Computed values

| Formula | Symmetry | Case | Method | Remark | ⁷⁵As hyperfine principal component A$_1$ (ordered by increasing magnitude) [MHz] | ⁷⁵As hyperfine principal component A$_2$ (ordered by magnitude) [MHz] | ⁷⁵As A-tensor principal value A$_3$ (ordered by increasing magnitude) [MHz] |
|---|---|---|---|---|---|---|---|
| zinc-blende GaAs | F-43m | Si on As's site next to a vacancy of As, charge -1, spin 1/2, about C1 symmetry, nucleus: As with 4 Ga at 2.45 to 2.49 Å, 2.49 Å from the atom with the most spin | hybrid DFT (HSE06) | this charge is never the stable one; the isotropic part lacks core polarization; in a test radical the isotropic part was over 25% off the all-electron value | 108 | 113 | 161 |